With TASK, we obtain for a Si dangling bond (backed by three Si) with B in place of the Si near the interface of nitrided SiO2 on Si(001) (Si side of interface 1, d = 1.4 Å) (remark: one site in one model; the same calculation in HSE06 missed its lab check) a transition level above valence band of Si (0/-1) of 0.74 eV.
Calculations on a vacant N site with O introduced at the defect near the boundary between Si3N4 and (001)-oriented Si (in the amorphous Si3N4, 0.3 Å away from interface 1) with r2SCAN meta-GGA (remark: one site in one model; one charge is only metastable; the glass itself may hold the carrier; the defect moves or rebonds away from this site; includes a wider rearrangement of the stack; its depth differs with its charge; the same calculation in HSE06 missed its lab check) yield a transition level above valence band of Si (+1/0) of 1.36 eV.